DFT results

compound & space group & method & mean nearest-neighbour (NN) distance of platinum for a coordination number of 6 [Å] & mean nearest-neighbour (NN) distance of tin for a coordination number of 6 [Å] \\
\hline
monoclinic PtS$_3$Se$_3$Sn$_3$Te$_2$ & Pm & GGA-PBEsol & 2.445 & 2.754 \\